Computed values

Calculations on Cs2VMnF6 (space group Fm-3m, No. 225) (fixed Rb2VMnF6 cell) with PBEsol+U yield a minimum optical phonon frequency ω_min at the Γ point (imaginary modes negative) of 85.38 cm⁻¹.

Calculations on Ba2InO3F (space group P4/nmm, No. 129) ((001) in-plane biaxial strain of -1%) with r2SCAN meta-GGA yield an εs of 18.7.

Calculations on Mo3Rh2Co (space group P-6m2, No. 187) (at 8 GPa) with PBEsol+SOC yield a net magnetic moment μ of 0.07 μB per atom.

Calculations on ZrAs2O6F2 (space group P-3m1, No. 164) (at 8 GPa) with DFT-LDA (remark: without LO-TO splitting) yield a highest phonon wavenumber at q = 0 (without LO–TO splitting) of 1010 cm⁻¹.

With DD-r²SCANH+SOC, we obtain for Cs2Ag2TiSe4 (space group C222, No. 21) a calculated energy band gap of 2.71 eV.

With r2SCAN meta-GGA, we obtain for LaYO3 (lanthanum yttriate) (space group P-3m1, No. 164) (+2% uniaxial deformation along [0001]) a minimum optical phonon frequency ω_min at the Γ point (imaginary modes negative) of 67.42 cm⁻¹, a κl,avg (300 K) of 2.847 W/(m K), a κL perpendicular to c at 300 K of 2.964 W/(m K), a κL along the c axis at 300 K of 2.614 W/(m K) and an average κL at 300 K (isotopically pure) of 2.848 W/(m K).

With DFT (PBEsol), we obtain for Cu2In (space group P4/nmm, No. 129) a c-axis resistivity–mean free path product of 7.813 10⁻¹⁶ Ω m².

Calculations on Mg2MnHgTe4 (space group P3m1, No. 156) (fixed Mg2CdHgTe4 cell) with r2SCAN meta-GGA (remark: without LO-TO splitting) yield a highest phonon wavenumber at q = 0 (without LO–TO splitting) of 262 cm⁻¹.

Calculations on Cd2MgSeTe2 (space group P3m1) with PET-OMAD-S (machine-learned potential) (remark: without LO-TO splitting) yield a highest phonon wavenumber at q = 0 (without LO–TO splitting) of 286 cm⁻¹.

Calculations on Sr2ScPO6 (space group Fm-3m, No. 225) with r2SCAN meta-GGA (remark: without LO-TO splitting) yield a highest phonon wavenumber at q = 0 (without LO–TO splitting) of 833 cm⁻¹.

With r2SCAN meta-GGA, we obtain for ScGaWO6 (space group P-31c) (on the lattice of ScInWO6) a calculated Eg^dir of 2.775 eV.

Calculations on Mg6CuAg (space group I4/mmm, No. 139) with r²SCAN+rVV10 yield a density of electronic states g(E) within roughly 0.2 eV on either side of the Fermi level of 0.301 states/eV per atom.

Calculations on AlBAs2 (space group P-4m2, No. 115) ((100) in-plane biaxial strain of -3%) with r2SCAN meta-GGA yield an energy difference ΔE with respect to the unstrained lattice of 24.98 meV/atom and an average in-plane stress (tensile positive) of -7.585 GPa.

With r2SCAN meta-GGA, we obtain for In3NAs2 (space group P3m1, No. 156) ((10-10) in-plane biaxial strain of +1%) a density of electronic states g(E) within roughly 0.2 eV on either side of the Fermi level of 0.111 states/eV per atom, an energy difference ΔE with respect to the unstrained lattice of 1.642 meV/atom and an average in-plane stress (tensile positive) of 1.114 GPa.

With r2SCAN meta-GGA, we obtain for AgCa2GaTe4 (space group I-42m, No. 121) a directionally averaged hole effective mass (harmonic mean) of 2.329 m_e.

With HSE12s, we obtain for L12 Ni3Ge (space group Pm-3m) a V/N of 10.9 A^3/atom.

With HSE06 hybrid DFT, we obtain for KLaSe2 (space group P63/mmc, No. 194) a calculated energy band gap of 3.03 eV.

Calculations on Sr2Cr3As2O2 (space group I-4m2, No. 119) (at 4 GPa) with HSE06 hybrid DFT yield a V/N of 16.2 A^3/atom.

With DFT (PBEsol), we obtain for In3AlP4 (space group R3m, No. 160) (remark: without LO-TO splitting) a highest phonon wavenumber at q = 0 (without LO–TO splitting) of 429 cm⁻¹.

With PBEsol+D3(BJ), we obtain for AlB2N3 (space group I-4m2, No. 119) ((110) in-plane biaxial strain of +1.5%) a calculated Eg^dir of 3.490 eV.

With HSE06 hybrid DFT, we obtain for SnGeO2 (space group P4/nmm, No. 129) (+2% [100] uniaxial strain, lateral dimensions fixed) a calculated Eg^dir of 2.633 eV.

Calculations on Bi3SbS4Br4 (space group P1, No. 1) ((100) in-plane biaxial strain of +1.2%) with rVV10 yield an energy difference ΔE with respect to the unstrained lattice of 1.238 meV/atom and an average in-plane stress (tensile positive) of 0.559 GPa.

Calculations on Ta2ZrGe6 (space group C222) with DFT (PBEsol) yield a B0 of 152 GPa.

Calculations on Mo2WRh5 (space group Amm2) with MACE-MPA-0 (machine-learned potential) yield a V/N of 14.5 A^3/atom.